DFT results

| Compound | Case | Theory | Remark | Log10 of the uptake rate on Cu(111) over that on SiO2 (250 °C) |
|---|---|---|---|---|
| bare Cu(111) as against amorphous SiO2 with 4.1 × 10¹⁴ OH/cm² | initial uptake of WCl5 with no inhibitor, gas-phase precursor at a pressure of 10 Pa | transition-state theory on optB88-vdW//r2SCAN+rVV10 (no better than guessing on published processes) | r2SCAN+rVV10 missed its lab check on sticking probabilities; first steps on ideal surfaces, not a film's selectivity; one patch of a glass that a learned potential made; the slab has a lower form; this approach missed its lab check on selectivity; uptake on Cu(111) may be too high | 0.1 |